First-principles data

1. Mn5Fe2S8 (I4/mmm, tetragonal): r2SCAN compression modulus 74 GPa
2. Fe9(OH)27·5H2O (P1): r²SCAN+U+rVV10 compression modulus 66 GPa
3. CuMgNi2O4 (I4/mcm, tetragonal): r²SCAN+U compression modulus 189 GPa
4. antimony arsenide (SbAs) (Pmna, orthorhombic): r²SCAN+rVV10 compression modulus 25 GPa
5. Fe7B3 (P6_3mc, hexagonal): r2SCAN compression modulus 214 GPa
6. ordered Sc0.5Ga0.5N (P3m1, trigonal): r2SCAN compression modulus 179 GPa
7. CuFe2O2F4 (P42/mnm): r²SCAN+U+rVV10 compression modulus 157 GPa
8. KBiTc2O6 (R3): r2SCAN compression modulus 135 GPa
9. LiCuS (F-43m, cubic): r²SCAN+rVV10 compression modulus 76 GPa
10. BeB12N2 (R-3m, rhombohedral): r2SCAN compression modulus 248 GPa
11. ZnV4O9 (P4/n): r²SCAN+U compression modulus 109 GPa
12. Cu3Mg3MnO8 (C2/m, monoclinic): r²SCAN+rVV10 compression modulus 149 GPa